Calculated properties

NbSi2Ti2 (P4/mbm, No. 127) by HSE (remark: without LO-TO splitting) -> top optical phonon 466 cm-1
InMgPdRu (F-43m, No. 216) by r2SCAN-L -> density of states within about 0.2 eV of the Fermi level 0.435 states/eV per atom, mean Fermi velocity 5.413 10⁵ m/s